rVV10 gives ClF4Ge4N (space group Cm) a calculated smallest direct gap of 2.499 eV.
PBEsol gives tellurium-site phosphorus (PTe) (next to 3 Ge and 3 Sb) in a sheet of GeSb2SeTe3 (1 of 12 replaced) a lattice constant a of 4.097 Å, a height between the outermost atoms of 10.66 Å, a mean distance from the doped site to its 6 nearest neighbours of 2.928 Å and a change in area per atom of -2.054 %.
SCAN predicts that Al2GaIn2N6Sc (space group Cm) has a hole mass (harmonic mean over directions) of 0.951 m_e.
r2SCAN predicts that Sr3ZrNb2O9 (space group P-3m1) has a calculated band gap of 0.00 eV.
PBEsol predicts that a neutral platinum-site vacancy (VPt) in Ir7Pt (space group Cmmm) (32-atom host supercell, Ir-rich regime) has a formation energy of 1.84 eV.
r2SCAN predicts that ordered In0.6Al0.4As (11-20) (space group R3m) (t_film = 8.4 Å) has an electron affinity of 3.85 eV.
PBE+D3(BJ) predicts that sulfur-site bromine (BrS) in PtSSe3Sn (space group P3m1) (1 of 4 replaced) has a density of states within about 0.4 eV of the Fermi level of 0.249 states/eV per atom.
PBE predicts that vacancy-ordered double perovskite Br6Rb2Sn has a formation energy of -1.32 eV per atom.
PBEsol predicts that ordered Hf0.25Zr0.75 (11-20) (space group P-6m2) (t_film = 7.9 Å) has a density of states within about 0.2 eV of the Fermi level of 1.028 states/eV per atom.
LDA gives tellurium-site arsenic (AsTe) in TaTe2 (space group P6_3/mmc) (1 of 16 replaced) (remark: doubtful: it includes the strain energy of another functional's geometry) a substitution energy of 0.51 eV.
PBEsol gives GaIn2Sb3 (space group P3m1) a formation energy of -0.07 eV per atom.
r2SCAN predicts that a neutral Co-on-Ag antisite in CoAgAl2 (space group P4/mmm) (32-atom cell) has a density of states within about 0.4 eV of the Fermi level of 0.295 states/eV per atom, a spin polarisation near the Fermi level of 10.41 %, a net spin moment of the cell of 5.922 μB and a largest spin moment on one atom of 1.320 μB.